compound, space group, case, theory, remark, result
Ag6Pd7(10-11), R-3m, 8.8 Å thick, GGA-PBEsol, -, E_surf 1.3 J m-2
Ca2MgS3, Immm, -, WC, -, E_f -2.1 eV per atom
Ti6Ir7Al16, Fm-3m, "Rh substituting for Ir (site 2 of 2), 1 in 7", r2SCAN meta-GGA, -, DOS within ~0.4 eV of EF 0.511 states/eV per atom
AuRh2Y4(10-11), R-3m, 8.2 Å thick, BEEF-vdW, -, DOS within ~0.2 eV of EF 0.933 states/eV per atom
FeGeNbScSi, Cm, -, r2SCAN meta-GGA, -, ρ_calc 6.271 g/cm^3; mean distance to the closest neighbouring atom 2.430 Å; unit-cell parameter a 9.931 Å; lattice parameter b 3.806 Å; length of lattice vector c 9.325 Å; β angle of the conventional unit cell 117.8 °
Ru6V5Zn, Cmmm, -, PET-MAD-S 1.6 (machine-learned potential), -, B0 199 GPa
AgMgSr, -, "(100)-oriented slab, thickness: approx. 9 Å, indexing: ordered cell", r2SCAN meta-GGA, -, workfunction 3.0 eV
AlMg2NaS4, I-42m, "neutral sodium monovacancy, supercell of 64 atoms", GGA-PBEsol, -, total magnetization of the cell 1 Bohr magnetons; largest single-site spin moment (m_max) 0.121 Bohr magnetons
NbPt4Si4Ta3, Pm, -, PET-OMat-S (machine-learned potential), -, E_f -0.8 eV per atom
LaO6PbSb, P312, "neutral interstitial hydrogen atom, supercell size: 27 atoms, reference: pure elements", SevenNet-0 (machine-learned potential), -, energy of formation -0.8 eV
BaSb3, C2/m, "substitutional tin impurity at the antimony site (3-fold site), 1 out of 24", GGA-PBEsol, -, DOS within ~0.4 eV of EF 0.237 states/eV per atom
Ga5Zn3, R-3m, "substitutional cadmium impurity at the zinc site, 1 out of 12", r2SCAN meta-GGA, -, DOS within ~0.4 eV of EF 0.343 states/eV per atom
Fe3SiW2, P63/mmc, -, GGA-PBEsol, -, DOS within ~0.4 eV of EF 1.091 states/eV per atom; spin polarization around the Fermi energy -29.66 %; largest single-site spin moment (m_max) 1.339 Bohr magnetons
C5Nb4V(110), C2/m, 11.8 Å thick, r2SCAN+SOC, doubtful: it includes the strain energy of another functional's geometry, E_surf 3.1 J m-2
CaPd2In7, I4/mmm, -, PET-OMat-S (machine-learned potential), -, min. optical phonon freq. at Γ (imag. as negative) 42.70 1/cm
Al3Ge2Mg3Pd, P-62m, -, vdW-DF3-opt2, -, DOS within ~0.4 eV of EF 0.239 states/eV per atom